Formula & Space group & System & Functional & Remark & M$_{tot}$ per cell [μB] & Maximum site-projected spin moment [μB] \\
\hline
antifluorite Mg$_{2}$Ge & - & Ti$_{\mathrm{Mg}}$ defect, 1 out of 32 & r2SCAN meta-GGA & - & 2 & 1.396 \\
rhombohedral Zn$_{7}$S$_{4}$Te$_{3}$ & R3m, #160 & neutral Cu$_{\mathrm{i}}$ defect, 42 atoms per supercell & GGA-PBEsol & doubtful & 0.434 & 0.064 \\